Computed values

## HfN(10-10) slab in P63/mmc, No. 194, 5.4 Å film
DFT-r2SCAN results
work function Φ: 3.98 eV
observed: HfN (Fm-3m): work function = 3.7 eV

## CdZn3S2Se2 in Cm, (010) surface, 4.0 Å film
DFT-HSE06 results
mean nearest-neighbour distance: 2.321 Å
slab thickness between the outermost nuclei: 2.796 Å
closest atom–atom distance: 2.253 Å

## C12Sc17Ti in C2, No. 5
N12 results
DOS near EF (about ±0.4 eV): 0.677 states/eV per atom

## AgMg6Pt2 in P-3m1, No. 164
r2SCAN+SOC results
DOS near EF (about ±0.2 eV): 0.343 states/eV per atom

## I4PbTl2 in C2/m, No. 12
DFT-HSE06 results
computed lowest direct bandgap: 2.741 eV

## Yb3Co in Pnma
DFT-PBEsol results
cell volume per atom: 23.9 Å³ per atom

## AgIn5Mg4 in P4/mmm, No. 123
DFT-PBEsol results
C33: 80.85 GPa
C44: 7.24 GPa
Voigt-Reuss-Hill Poisson ratio ν_VRH: 0.372
longitudinal sound speed in the polycrystalline material: 3.369 km s⁻¹
transverse elastic wave velocity in the polycrystal: 1.522 km s⁻¹
θD^el: 182.8 K

## HSe2V, Vac_H^× defect in a sheet, 48-atom cell
DFT (LDA) results
IP: 5.74 eV